First-principles data

[DD-PBE0] V_O+H complex in a-InZnO with In:Zn = 5:1, site-averaged, Fermi level at the conduction band minimum (n-type limit), ½O2 and ½H2 references (remark: a learned potential made the glass; not checked against measurements; some of its traps are shallow in r2SCAN, and may ionise in a larger cell): E^f (q = -1) = 4.37 eV
[PBEsol] Si2 Ti1 [Fddd], random substitution of silicon by germanium, 4% of Si sites, equivalent to 2.9 per 100 total lattice sites: typical Ge–Ge nearest-neighbor distance = 4.82 Å, typical interatomic distance from germanium to the closest titanium atom = 2.55 Å, typical interatomic distance from germanium to the closest silicon atom = 2.57 Å, typical Ti–Ti nearest-neighbor distance = 3.18 Å, typical interatomic distance from titanium to the closest silicon atom = 2.54 Å, typical Si–Si nearest-neighbor distance = 2.52 Å
[ωB97X-D3(BJ)] gaseous ZnEt(OSiMe3), name: ethyl(trimethylsiloxo)zinc: zero-point energy = 4.919 eV
[optB88-vdW//r²SCAN+rVV10] bare Ru(0001), reaction Ru(EtCp)2 → C14H17Ru* + H* (by C-H scission; Ru(EtCp)2 = bis(ethylcyclopentadienyl)ruthenium) at a full inhibitor layer of methoxytrimethylsilane (bound by SiMe3(OMe) → SiC4H11O* + ½ H2; 2.5 per nm²), 1.57 nm² cell (remark: not checked against measurements): adsorbed-product state energy with respect to the isolated reactants = -0.27 eV
[r²SCAN+rVV10] NiSi2/GaN/NiSi2 stack in short circuit ((0001)-oriented wurtzite film, Si-terminated (111) electrodes), 8 cation planes thick, fluorite-type NiSi2 strained to fit the film, abrupt single-domain model, planes counted from the interface that the polarization points away from (remark: not checked against measurements): out-of-plane polar cation–anion displacement in cation layer 7 = 0.65 Å, out-of-plane polar cation–anion displacement in cation layer 8 = 0.69 Å
[PBEsol] polar orthorhombic (Pca21) ZrO2 with Lu on 6.25% of the cation sites and Ta on 6.25% of the cation sites, unstressed, one Zr28Lu2Ta2O64 special quasi-random structure, single-domain, long axis labelled 1, positive 3 along the polarization relative to the fluorite parent phase (remark: not checked against measurements): C11 = 359 GPa, C22 = 372 GPa, C33 = 359 GPa, C23 = 125 GPa, C13 = 111 GPa, C12 = 143 GPa
[HSE06 on r²SCAN geometries] a-In–Ga–Zn–O with cation ratio In:Ga:Zn = 1:1:2, Zn atom (bonded to 4 O; 3.43 Å from the defect) at an O vacancy holding one H (charge -1; as H on metal; the missing O was bonded to 2 Ga and 1 Zn; nearest metals In at 1.8 Å, Zn at 2.1 Å, Ga at 2.7 Å, In at 3.0 Å and Ga at 3.1 Å) (remark: such values missed their lab check; a learned potential made the glass; it may ionize in a larger cell; metals trap two of the electrons, and in HSE06 such forms are almost never as stable as charge +1; the sign means little, as η is near 1): zinc-67 quadrupolar coupling C_Q = -16.5 MHz
[r²SCAN+rVV10//rev-vdW-DF2] dissociation of adsorbed SiClF2 into SiF2* and Cl* on Si-terminated t-WSi2(112) (tetragonal) (remark: the same calculation in rev-vdW-DF2 missed its lab check; the saddle has no imaginary mode on a rigid slab; the surface itself rearranges): activation barrier relative to the adsorbed reactant = 0.15 eV
[HSE06 ΔSCF on r²SCAN+rVV10 geometries] α-cristobalite SiO2(101) surface with 4.9 single silanol groups per nm², C atom (in C3H7Cl2HfO; bonded to 3 H and C; one of 2 alike) of the adsorbed product of the step O-HfCl3* + iPrOH → O-HfCl2(OiPr)* + HCl (earlier: HfCl4 binds at O-H and loses Cl as HCl), θ = 0.61 nm⁻² (remark: its lab check passed, but had no case like this; the product may have lower forms): carbon 1s ionisation energy referred to the adsorbate-free surface's vacuum level after calibration against a single measured line = 290.00 eV
[r2SCAN] amorphous InGaZnO4 with a low mass density of 5.53 g cm⁻³, O atom (bonded to 1 In, 1 Ga and 2 Zn at 1.84 to 2.23 Å), undefected host, quenched structure no. 2 (remark: such values missed their lab check; a learned potential made the glass): ¹⁷O quadrupolar coupling constant C_Q = 1.95 MHz, EFG asymmetry parameter η = 0.50
[transition-state theory on optB88-vdW//r²SCAN+rVV10] clean W(110), reaction Si(OH)(OtBu)3 → C12H27O4Si* + H* (by C-H scission; Si(OH)(OtBu)3 = tris(tert-butoxy)(hydroxy)silane), supercell area 1.13 nm², p_gas = 10 Pa (remark: r2SCAN+rVV10 missed its lab check on sticking probabilities; assumes that the H is carried off; crowded by its periodic images; the adsorbed molecule has a nearly broken bond; with estimated vibrations): log10 of the net rate per site in s⁻¹ at 150 °C, for this reaction in the absence of competing ones = 4.2, log10 of the net rate per site in s⁻¹ at 250 °C, for this reaction in the absence of competing ones = 4.2, log10 of the net rate per site in s⁻¹ at 350 °C, for this reaction in the absence of competing ones = 4.1, log10 of the net rate per site in s⁻¹ at 450 °C, for this reaction in the absence of competing ones = 3.8
[HSE06-D3(BJ)//r²SCAN+rVV10] CoCl2(10-14) facet, reaction CoH* + Cl* + H2(g) → CoH2* + HCl(g) at a top Co atom (originally bonded to 5 Cl), 1.49 nm² surface cell (remark: not checked against measurements; a state may be metastable; another spin state is close in energy; includes a rearrangement of the surface): reaction energy of the ligand's uptake = 2.31 eV
[LAK] Ga3 Ni5 Sn2 [Cmcm], r2SCAN-relaxed structure, a < c < b: ⟨v_F⟩ = 5.66 ×10⁵ m/s
[harmonic transition-state theory on optB88-vdW//rev-vdW-DF2] elementary step *Al(Me-amd)(C2H5) → *Al(Me-amd) + *C2H5 over Al/Co-terminated CoAl(110), Me-amd: N,N'-dimethylacetamidinate (remark: the same calculation in rev-vdW-DF2 missed its lab check on barriers): lg(k_fwd/s⁻¹) at 200 °C = 10.2, lg(k_fwd/s⁻¹) at 300 °C = 10.8, lg(k_fwd/s⁻¹) at 400 °C = 11.2, 300 °C reverse rate constant per site at unit coverages, log10(k/s⁻¹) = 8.8
[HSE06 (relaxed in HSE06)] substitutional chlorine impurity (Cl_O) in an amorphous oxide of Ga and Zn in the atomic ratio 1:5, site: O, original coordination: 4 Zn (1.96, 2.00, 2.02, 2.03 Å) (remark: a learned potential made the glass; not checked against measurements; one site in one model; the ion has left its site, so it's more like an interstitial near a neutral vacancy): charge-state transition level (+1/-1) under the CBM = -0.97 eV
[B2GP-PLYP-D3(BJ)//ωB97X-D3(BJ)] gaseous TaHCl2, name: dichlorohydridotantalum (remark: not checked against measurements; a ground state's spin is unsure): adiabatic electron affinity (AEA) = 1.01 eV, first VDE of the corresponding monoanion = 1.41 eV